optB88-vdW gives Al6IrLa (No. 123) an electronic DOS in a window of about ±0.4 eV centered on the Fermi energy of 0.329 states/eV per atom.

SG4 gives Al3In2P3As2 (No. 8) a K0 of 74 GPa.

PBEsol predicts that a (010) slab of ZnSr2GeN (No. 11) (7.5 Å slab) has an electronic DOS in a window of about ±0.2 eV centered on the Fermi energy of 0.755 states/eV per atom.

PBEsol predicts that Ta substituting for V in Y2V2O7 (Fd-3m) (1 in 8) has an electronic DOS in a window of about ±0.4 eV centered on the Fermi energy of 0.374 states/eV per atom, an electron spin polarization in an energy window around EF of 98.51 %, a total spin moment per cell of 8 μB and a max. atomic spin moment ms of 1.141 μB.